First-principles data

DFT (r2SCAN) gives BaMg2Cl6 in P-31m an E_f of -2.40 eV/atom.
DFT (r2SCAN) predicts that tetragonal Rh-Ag-Zn compound Rh2AgZn3 in P4/mmm, #123 has an E_f of -0.35 eV/atom.
derived from ABINIT (r²SCAN) and from the RPA on formation and cohesion (on r²SCAN's orbitals) gives orthorhombic Sc3GeS2 in Immm, #71 an unsigned error in the DFT E_form relative to RPA of 0.077 eV/atom.
DFT (r2SCAN) predicts that orthorhombic vanadium rhodium silicide (V2Rh5Si) in Pbam, #55 has a magnetization M of 0.00 μB per atom.
DFT (r2SCAN) predicts that Tm2O3 in Ia-3 (remark: 4f moments left out) has a magnetization M of 0.00 μB per atom.
hybrid DFT (HSE06) gives CuBe2GaSe4 in I-4 a calculated bandgap of 2.49 eV.
DFT (r2SCAN) gives Ca3FeRhO6 in R-3c a largest atom-resolved magnetic moment of 3.84 Bohr magnetons, a spontaneous magnetization of 0.00 T and a FM stabilisation energy against the most favourable competing order of -2 meV per magnetic atom.
DFT (r2SCAN) predicts that TiSnO4 in Cmmm has a modulus of elasticity in shear of 108.8 GPa and an elastic modulus of 280 GPa.